Computed values

Compound; Method; Remark; Minimum energy thermochemically required for the reaction at 0 K [eV]
ionizing collision of an electron with a free Si(CF3)Cl2 molecule producing Si(CF3)Cl + Cl⁺ + 2e; ωB97M-V//ωB97X-D3(BJ); not checked against measurements; 16.10